vdW-DF-C09 run on Sc9HfZr2 intermetallic [Immm] (remark: doubtful: it includes the strain energy of another functional's geometry) finished: excess enthalpy over a mechanical mixture of I4/mmm Sc3Zr and I4/mmm Sc3Hf = 0.115 meV/atom